compound  symmetry  method  V/N [A^3/atom]
Na₂TaNbO₆  R3̄  DFT (PBEsol)  11.9
HgZnSSe  R3m  Stillinger-Weber (force field)  24.0